## NH₂/NH₃-terminated AlN(0001), with NH₂ on 3/4 and NH₃ on 1/4 of the topmost Al atoms, reaction N-H* + Hf(NMe2)4 → N-Hf(NMe2)3* + HNMe2 (Hf(NMe2)4 = tetrakis(dimethylamido)hafnium), 1.00 nm² cell, gas at 10 Pa
transition-state theory on optB88-vdW//r²SCAN+rVV10 results
remark: r2SCAN+rVV10 missed its lab check on sticking probabilities; crowded by its periodic images; the polar slab has an unscreened field
Arrhenius activation energy for reaction from the adsorbed state (250 °C): 0.70 eV
log k (base 10, k in s⁻¹) for the surface reaction from the adsorbed state at 250 °C: 4.4
log10 γ (γ = reaction probability per collision) at 250 °C: -7.3

## the reaction MoBr4(g) + 8 SiH2Cl2(g) → MoSi2(s) + 4 SiCl4(g) + 2 SiBr2(g) + 8 H2(g)
ωB97M-V with measured sublimation enthalpies and rev-vdW-DF2's formation energy of the solid results
remark: this method missed its lab check
reaction enthalpy ΔH at T = 298 K: -2.24 eV

## interstitial H in amorphous In-Ga-Zn oxide (In:Ga:Zn = 10:1:1), Fermi level at the conduction band minimum, against ½H2
DD-PBE0 results
remark: a learned potential made the glass; not checked against measurements; some of its traps are shallow in r2SCAN, and may ionise in a larger cell
site-to-site variation (standard deviation) of ΔHf for the defect with charge -1: 0.53 eV

## low quartz (SiO₂), defect pair of a N substitutional on O and the H interstitial, charge -1, spin 1/2, about C1 symmetry, nucleus: H with 1 N at 1.08 Å, part of the defect and with the most spin
DD-PBE0 on HSE06 geometries results
remark: this charge is never the stable one
isotropic hyperfine constant a of the ¹H nucleus: 6.42 MHz
T(¹H) (A∥ = A_iso + 2T): 28.2 MHz
spin density integrated over the atom's Voronoi cell: 0.286 electrons

## gas-phase reaction Cu4I4 → 4 CuI
ωB97M-V//PBE0-D3(BJ) results
remark: not checked against measurements
enthalpy change of dissociation at 298 K: 672.3 kJ/mol

## amorphous HfO2 on amorphous InGaZn4O7, added N atom (bonded to 2 O at 1.39 to 1.47 Å and 1 Ga at 1.96 Å; 0.5 Å into the amorphous HfO2 from the interface) at an O vacancy with added NH (charge +4; 0.4 Å into the amorphous InGaZn4O7 from the interface) in a stack
r²SCAN ΔSCF on HSE06 geometries results
remark: atoms' shifts narrowly missed their lab check; one small model of the interface; includes a wider rearrangement of the stack; atoms move off their sites; the passivant doesn't stay bonded at the defect
N 1s binding energy relative to the valence band maximum of amorphous InGaZn₄O₇, calibrated to one measured peak: 399.41 eV

## gas-phase reaction Sn(SiH3)Cl3 → SnCl3 + SiH3
PBE0-D3(BJ) results
ΔH_diss(298 K) of the bond: 259.9 kJ/mol
entropy of reaction at 298 K and 1 bar: 162 J/(mol K)

## titanium aluminum nitride Ti₂AlN (P6₃/mmc, no. 194), H bound to the N vacancy, H next to 6 Ti, including the vacancy's formation, H taken from H2 gas, removed N referred to the pure element
PBEsol on rescaled r²SCAN geometries results
remark: not checked against measurements
dissolution energy neglecting zero-point vibrations: 3.96 eV
zero-point-corrected dissolution energy (zero-point term from r²SCAN): 3.99 eV

## Pt(CO)₃⁺ + NH₃ + 2e⁻ channel in electron ionization of gas-phase Pt(CO)₃(NH₃)
ωB97M-V//ωB97X-D3(BJ) results
remark: not checked against measurements
reaction threshold energy from thermochemistry at 0 K: 8.60 eV

## H_i in a-In-Ga-Zn-O (In:Ga:Zn = 3:1:1), mean over samples, Fermi level at the conduction band minimum, against ½H2
HSE results
remark: a learned potential made the glass; not checked against measurements
lowest defect formation energy over all sites, charge state +1: -1.34 eV
E_form at the most stable site (q = -1, hydride only for q = -1): 0.97 eV

## reaction Ru(acac)2(CO)2* → Ru(CH3C(O)CC(CH3)O)(acac)(CO)2* + H* on Al-terminated RuAl(100) precovered with 1.9 acac per nm², 1.61 nm² cell, acac: acetylacetonate
rev-vdW-DF2 results
remark: the barrier may be too high, as the path starts above the reactants' lowest state
TS C···H distance (bond cleavage): 1.54 angstrom
magnitude of the imaginary frequency at the transition state in the rigid-slab approximation: 1183 cm⁻¹
q_Bader(ads) at the TS: -3.81 e
ZPE(TS) − ZPE(reactant state): -0.18 eV

## gas-phase ion-pair formation e⁻ + RuCpH → RuCp⁺ + H⁻ + e⁻
B2GP-PLYP-D3(BJ)//ωB97X-D3(BJ) results
remark: not checked against measurements
reaction threshold energy from thermochemistry at 0 K: 8.26 eV

## MoI₃* dissociation to MoI₂* + I* at the (321) surface of molybdenum
rev-vdW-DF2 results
remark: this method missed its lab check; a bond is so stretched that an adsorbate may be little more than its pieces
activation energy (Ea) relative to the adsorbed reactant state: 0.05 eV

## Pca21-phase Hf₀.₅Zr₀.₅O₂ doped with 6.25% Y and 3.12% Ge (cation-site basis) and containing 1.56% compensating O vacancies (O-site basis), stress-free, one quasi-random Zr15Hf14Y2GeO63 cell
r²SCAN results
mean static dielectric constant at fixed strain: 24.5
static k value along the long a-axis at fixed strain: 20.7
static dielectric constant along b at fixed strain: 25.8
static relative permittivity εr along the polar c-axis at constant strain: 27.1

## gaseous CoCl2(NH2), name: amidodichlorocobalt
ωB97M-V//ωB97X-D3(BJ) results
multiplicity of the most stable spin state: 5

## gaseous SiI(NMe2)2, name: bis(dimethylamido)iodosilicon
PBE0-D3(BJ)//ωB97X-D3(BJ) results
remark: not checked against measurements
VIE: 6.98 eV
IE_ad: 5.84 eV
vertical electron affinity (VEA): 0.85 eV
AEA: 1.84 eV
vertical electron detachment energy of the anion: 2.65 eV

## Li on Ta's site in amorphous Ta50Si20N30, mean over sites
r²SCAN results
remark: not checked against measurements; a learned potential made the glass; sites were chosen for an easy hop of the host's atom
attractive interaction energy with a neighbouring Ta vacancy (negative if repulsive): 0.22 eV

## aqueous cleavage of the Si-N bond of Si(NH2)3-N(SiH3)2 (a cluster model of silicon nitride) by acetic acid, 3 further explicit waters, etchant at 1 mol/L, associative path
LC-ωPBE-D3(BJ)/SMD//B3LYP-D4 results
remark: this method missed its lab check
free energy of adduct intermediate IM3 with respect to the isolated reactants at 25 °C: -22.6 kJ/mol
free energy of the Si–N bond-breaking transition state TS4 relative to the isolated reactants at 25 °C: 61.9 kJ/mol
relative Gibbs energy of the post-reaction complex (25 °C, separated reactants as zero): -42.3 kJ/mol

## gaseous IrOCl4, name: tetrachlorooxoiridium
ωB97X-D3(BJ) results
Hirshfeld charge on Ir: 0.53 e
Hirshfeld charge on O: -0.09 e
minimum Hirshfeld charge on a single Cl atom: -0.20 e
highest Hirshfeld charge on any Cl atom: -0.02 e
integrated spin density on the Ir atom (Hirshfeld partitioning): 0.44
integrated spin density on the O atom (Hirshfeld partitioning): 0.47

## Ru(0001) (clean surface), H2O adsorbed on a full inhibitor layer of aniline (bound by aniline → C6H6N* + ½ H2; 1.9 per nm²), 1.57 nm² cell
optB88-vdW//r²SCAN+rVV10 results
remark: r2SCAN+rVV10 missed its lab check on layers' densities and losses
adsorption energy of the intact molecule, negative when bound: -0.82 eV

## an isolated pair of neutral P and La atoms, lowest electronic state found, spin-unrestricted
scalar-relativistic r²SCAN results
spin-squared expectation value ⟨S²⟩ at 1.2 Å: 2.01
spin-squared expectation value ⟨S²⟩ at 1.3 Å: 2.00
spin-squared expectation value ⟨S²⟩ at 1.4 Å: 2.00
spin-squared expectation value ⟨S²⟩ at 1.5 Å: 0.74
spin-squared expectation value ⟨S²⟩ at 1.6 Å: 0.52
spin-squared expectation value ⟨S²⟩ at 1.8 Å: 0.04

## reactant complex of the gas-phase oxidative addition Ir(C2H4)Cp + H2O → IrH(C2H4)Cp(OH), singlet
ωB97X-D3(BJ) results
r_O–H (bond cleaved in the reaction): 0.97 angstrom
Mayer bond order of the reaction's scissile O–H bond: 0.96
distance between the Ir and O atoms that become bonded in the reaction: 2.22 angstrom
Mayer bond order of the Ir–O bond formed in the reaction: 0.32
distance between the Ir and H atoms that become bonded in the reaction: 2.64 angstrom
Mayer bond order of the Ir–H bond formed in the reaction: 0.00

## Si(100)-(2×1) with the dangling bond of every dimer atom saturated by one H, N atom (in N2, which has no bond to the surface; bonded to N; one of 2 alike) of reacted N2O (split into N2 (with no bond to the surface) and O (on Si)), coverage 0.85 per nm²
r²SCAN ΔSCF on r²SCAN+rVV10 geometries results
remark: not checked against measurements; other products may be lower
N 1s XPS shift, initial-state part (ref. N bonded to N in N₂O gas): 0.11 eV

## gas-phase GaH₂(NH₂) fragmenting into GaH(NH₂) and atomic hydrogen
B2GP-PLYP-D3(BJ)//ωB97X-D3(BJ) results
remark: not checked against measurements
BDE at 0 K: 3.41 eV

## O₃ on an otherwise clean Cu(111) surface, coverage 1.14 per nm², intact
r²SCAN+rVV10 results
remark: at best metastable, as a reacted form is lower in r2SCAN+rVV10
shortest adsorbate–surface O–Cu distance: 1.94 angstrom
largest change in O-O bond length on adsorption: 0.176 angstrom

## diamond-cubic Ge, Hf interstitial, in the lowest form on its migration path
GGA-PBEsol results
remark: the same calculation in r2SCAN missed its lab check
minimum eigenvalue of the elastic dipole tensor P(q = +2), electron chemical potential at the VBM (positive for a defect that expands the host): 9.6 eV
middle of the three eigenvalues of the elastic dipole P, charge state q = +2, Fermi level pinned at the VBM, P > 0 for expansion: 9.6 eV
largest principal value of the elastic dipole tensor in charge state +2 with the Fermi level at the VBM (positive for lattice expansion): 13.8 eV

## single Cu adatom on Sn-substituted Ta(110) (Sn in 1/4 of the top layer)
r²SCAN+rVV10 results
remark: the added element's arrangement is assumed
minimum adatom–Ta distance at the TS of the lowest-barrier hop: 2.43 angstrom
Δz from the clean surface's topmost atom, at the saddle point of the hop with the lowest activation energy: 1.62 angstrom
q_Bader(TS), lowest-barrier hop: -0.29 e
unsigned Hirshfeld spin moment of the adatom in the transition state for the easiest hop: 0.00 Bohr magnetons

## wurtzite AlN with Sc on 12.5% of the cation sites, stress-free, one quasi-random Al42Sc6N48 cell, uniform polarization reversal through the layered hexagonal structure
LDA results
ferroelectric polarization Ps along c, half of the total reversal 2P_s: 127.4 μC cm⁻²

## 4H-SiC (P6₃mc, no. 186), Rh substitutional on C, 4H polytype, quasi-cubic (k) C site, charge +1, no free-carrier scattering, 1e20 defects/cm³, 300 K, relaxation-time approximation
HSE06 (partly with r²SCAN force constants) + T-matrix and Boltzmann transport results
remark: the same calculation in r2SCAN missed its lab check on dopants that give free carriers; the defect's scattering is probably a little low; from a small supercell, whose images affect the defect strongly
upper cutoff frequency for 50% of the cumulative phonon thermal conductivity: 2.4 THz
phonon MFP at 50% thermal conductivity accumulation: 920 nm

## the third transition state in the aqueous cleavage of the Si-O bond of Si(OSiH3)2(OH)-OSiH3 (a cluster model of SiO2) by H3PO4 with H3O⁺, 3 further explicit waters, etchant at 1 mol/L, its parts already together, associative path; at this point: Si-O breaks
B3LYP-D4/C-PCM results
silicon–oxygen separation along the bond to the leaving group: 2.213 angstrom
imag. freq. (abs. value): 83 cm⁻¹

## m-ZrO₂, defect pair of a F substitutional on O and a Si substitutional on Zr, in its lowest form at each charge
DD-r²SCAN results
remark: not checked against measurements
Ω_rel for q = +1 with EF at the valence-band maximum: -2.7 Å3
relaxation volume for q = +1, EF at the CBM: -2.4 Å3
biaxial strain coefficient of the formation energy ((001) plane, tensile strain positive) in charge state +1, Fermi energy at the valence-band maximum: 215 meV/%
strain derivative of the defect formation energy under uniaxial tension along [100], charge state +1, Fermi level at the VBM: 61 meV/%

## decomposition of chemisorbed or physisorbed (CH₃)₂NNH₂ to surface-bound CH₃N(CH₃)NH and H on N/Ti-terminated TiN(100)
r²SCAN+rVV10//rev-vdW-DF2 results
remark: not checked against measurements
ΔEr (each adsorbed species calculated separately): 0.08 eV